Compound, Space group, Functional, Heat of formation [eV atom⁻¹]
AlSeI, "C2/m, #12", rVV10, -0.93
Ba2ZnCd3Ge4, "C222, #21", r2SCAN meta-GGA, -0.42
BiGaO3, "Cm, #8", SevenNet-0+D3(BJ) (machine-learned potential), -1.64
NbFe4Pd, "F-43m, #216", DFT (PBEsol), -0.17
CuSn5, "Cmmm, #65", BEEF-vdW, 0.12
AgSnCl3, "P1, #1", SevenNet-l3i5+D3(BJ) (machine-learned potential), -0.83
PtGeTe, "P2_13, #198", GAM, -0.21
C40 TaGe2, -, HSE06 hybrid DFT, -0.28